First-principles data

La2Pd3AuAl4 (P-4m2)
functional: r2SCAN meta-GGA
colour CIELAB (L*): 81
colour CIELAB (a*): 1
colour CIELAB (b*): 6
colour CIELAB (C*): 6

Y2AuZn3Ga4 (P-4m2)
functional: r2SCAN meta-GGA
colour CIELAB (L*): 80
colour CIELAB (a*): 1
colour CIELAB (b*): 1
colour CIELAB (C*): 1

Cu4AgZn5 (P4/mmm)
functional: r2SCAN meta-GGA
colour CIELAB (L*): 88
colour CIELAB (a*): 16
colour CIELAB (b*): 29
colour CIELAB (C*): 33

Nb5C2 (C2/c)
functional: r2SCAN meta-GGA
colour CIELAB (L*): 78
colour CIELAB (a*): 0.00
colour CIELAB (b*): 2
colour CIELAB (C*): 2

ordered Cu3Sn0.5Ge0.5 (P-6m2)
functional: r2SCAN meta-GGA
colour CIELAB (L*): 86
colour CIELAB (a*): -4
colour CIELAB (b*): 14
colour CIELAB (C*): 14

V2WRu3 (P4/mmm)
functional: r2SCAN meta-GGA
colour CIELAB (L*): 83
colour CIELAB (a*): 0.00
colour CIELAB (b*): 1
colour CIELAB (C*): 1

ZrTiSnC (P63mc)
functional: r2SCAN meta-GGA
colour CIELAB (L*): 75
colour CIELAB (a*): 1
colour CIELAB (b*): -1
colour CIELAB (C*): 2

LaGa6 (P4/nbm)
functional: r2SCAN meta-GGA
colour CIELAB (L*): 83
colour CIELAB (a*): 1
colour CIELAB (b*): 3
colour CIELAB (C*): 3

ordered Ba0.5Sr0.5Ge (Pmc21)
functional: r2SCAN meta-GGA
colour CIELAB (L*): 71
colour CIELAB (a*): 4
colour CIELAB (b*): -3
colour CIELAB (C*): 5

CaSnSe2F (P4/nmm)
functional: r²SCAN+rVV10
colour CIELAB (L*): 47
colour CIELAB (a*): 8
colour CIELAB (b*): -19
colour CIELAB (C*): 20

SrYCu10 (Pmmm)
functional: r2SCAN meta-GGA
colour CIELAB (L*): 82
colour CIELAB (a*): 3
colour CIELAB (b*): 7
colour CIELAB (C*): 8

Ir3Zn5 (I4/mmm)
functional: r2SCAN meta-GGA
colour CIELAB (L*): 80
colour CIELAB (a*): 0.00
colour CIELAB (b*): 7
colour CIELAB (C*): 7